Compound & Case & Method & Remark & Infrared intensity (per cell, summed over both in-plane directions) [km/mol] \\
\hline
bare silicon (001) surface with a 2×1 reconstruction & band of the antisymmetric Si-H stretch of SiH2 bonded to C and Ge (one mode per cell) at the reacting site after the step SiH3CH3(g) → SiH2CH3* + H* (at neighbouring atoms of two dimers in one row (bare Ge and bare Ge)), 2.4 nm² per periodic cell & DFT (PBEsol) & not checked against measurements; the product may have lower forms; rough, from few k-points & 98 \\